Cr5MnSi2 [#115] by WC => density of states within about 0.4 eV of the Fermi energy 0.767 states/eV per atom
CoWP2 [#194], Co-site Cu (CuCo), 1 of 8 replaced by DFT-r2SCAN => energy of substitution 1.14 eV
La4Cu4S7O [#160] by MACE-MPA-0 (machine-learned potential) (remark: doubtful: the cell and its end members may not have kept one structure) => ΔE_mix vs. R-3m LaCuO2 and R-3m LaCuS2 55.17 meV atom⁻¹
Ti6Co5Cu [Immm], (001) surface, 12.5 Å film by DFT-PBEsol => surface energy σ 2.00 J/m²